Computed values

crystal	space group	method	result
Al6SiTe3O20	Cmmm	r²SCAN	mass per unit volume 5.24 g/cc; E_compound − E_competing phases 42 meV per atom; atomisation energy per atom 5.40 eV/atom
trigonal CaBe2As2	P-3m1	r²SCAN	mass per unit volume 3.92 g/cc; E_compound − E_competing phases -105 meV per atom; atomisation energy per atom 3.84 eV/atom
trigonal Cu2MgTe2	P-3m1	r2SCAN+rVV10	mass per unit volume 6.28 g/cc; atomisation energy per atom 3.37 eV/atom
monoclinic Cu2InSbS4	Cm	r2SCAN+rVV10	mass per unit volume 4.86 g/cc; E_compound − E_competing phases 28 meV per atom; atomisation energy per atom 3.71 eV/atom
W3Al	Pm-3n	r²SCAN	mass per unit volume 15.63 g/cc; E_compound − E_competing phases -13 meV per atom; atomisation energy per atom 6.96 eV/atom; N(E_F) 0.39 per eV per atom
tetragonal W2Ir2InGa	P-4m2	r²SCAN	mass per unit volume 14.33 g/cc; atomisation energy per atom 6.00 eV/atom; N(E_F) 0.017 per eV per atom
monoclinic TlBiW2O8	C2/c	r2SCAN+rVV10	mass per unit volume 9.18 g/cc; E_compound − E_competing phases -17 meV per atom; atomisation energy per atom 5.76 eV/atom
AgCuHgGaS4	I-4	r²SCAN	mass per unit volume 5.55 g/cc; E_compound − E_competing phases 47 meV per atom; atomisation energy per atom 3.14 eV/atom; N(E_F) 0.67 per eV per atom
triclinic SbAs9Cl26	P-1	rev-vdW-DF2	mass per unit volume 2.73 g/cc; E_compound − E_competing phases 56 meV per atom
trigonal Fe2NiH	P-3m1	r²SCAN	mass per unit volume 7.87 g/cc; E_compound − E_competing phases 95 meV per atom; atomisation energy per atom 4.04 eV/atom; N(E_F) 0.53 per eV per atom
cubic Ba2MgPd6	Fm-3m	r²SCAN	mass per unit volume 8.20 g/cc; atomisation energy per atom 3.81 eV/atom; N(E_F) 0.244 per eV per atom
ZnSc2O4	Fd-3m	r²SCAN	mass per unit volume 4.38 g/cc; E_compound − E_competing phases 40 meV per atom; atomisation energy per atom 6.15 eV/atom